First-principles data

gaseous InMe3(NH3), name: amminetrimethylindium by B2GP-PLYP-D3(BJ)//ωB97X-D3(BJ) (remark: not checked against measurements; the ion is at best metastable; a dipole-bound anion wouldn't show in this basis) -> EA (adiabatic, anion made up of loosely associated fragments) -0.25 eV
gaseous AlMe2(CH2Ph), name: (benzyl)dimethylaluminium by PBE0-D3(BJ)//ωB97X-D3(BJ) (remark: not checked against measurements) -> EA_ad 0.30 eV, vertical detachment energy (VDE) of the anion 1.01 eV